Computed values

* WSn3S7Se, sheet: GGA-PBEsol (remark: doubtful) vacuum work function 5.76 eV